DFT results

According to PBEsol on HSE06 geometries, Zn on Al's site next to Zn on Al's site in wurtzite AlN (space group P63mc) (charge 0, spin 1, about Cs symmetry, nucleus: Al with 4 N at 1.87 to 1.90 Å, 2.91 Å from the atom with the most spin) (remark: not a gapped ground state in this method; sensitive to the k-mesh) has a quadrupole coupling constant CQ(²⁷Al) of 3.72 MHz and a net spin within the atom's Voronoi cell of -0.001 electrons.